First-principles data

When sapphire (aluminium oxide) is calculated with RPA on RPBE's orbitals, for r2SCAN+rVV10's lowest face, the surface energy in the random phase approximation is 1.97 J m-2.

We ran r2SCAN on the (010) surface of NbMo [Cmmm] and found that its γ$_{surf}$ is 2.62 J m-2.

We ran PBEsol on Ca$_2$Rh$_3$Sb [R$\bar{3}$m, No. 166] and found that its net spin moment is 0.00 μB/atom.

We ran r2SCAN on the (211) surface of Y3MgN [Pm-3m] and found that its work function φ is 2.96 eV.